Calculated properties

- a free-standing (001) film of 6 cation layers cut from tetragonal (P42/nmc) Hf0.5Zr0.5O2, indexed on a 3.6 × 3.6 × 5.2 Å cell, Hf and Zr in alternate planes, with 1 HF taken up on each face per 26 Å² cell: r²SCAN+rVV10 (remark: not checked against measurements; the film left that phase as it relaxed, and what it became depends on the search; sensitive to the arrangement of H) magnitude of the vacuum-level offset between the two faces 0.14 eV
- free-standing α-PbO2-type (Pbcn) TiO2(100) slab with 6 cation layers, hkl in the 4.5 × 5.5 × 4.9 Å cell setting, 1 H2O/27 Å² adsorbed on each face: PBEsol on r²SCAN+rVV10 geometries (remark: not checked against measurements; sensitive to the arrangement of H) magnitude of the vacuum-level offset between the two faces 0.00 eV
- a free-standing (110) film of 10 cation layers cut from zinc blende (F-43m) ZnO, indexed on a 4.5 × 4.5 × 4.5 Å cell, 2×2 cell, with 3 H2O taken up on each face per 58 Å² cell: r²SCAN+rVV10 (remark: not checked against measurements; sensitive to the arrangement of H) magnitude of the vacuum-level offset between the two faces 0.00 eV, ionisation potential shift relative to the clean slab (measured from the bulk valence band maximum, averaged over the two faces) -1.39 eV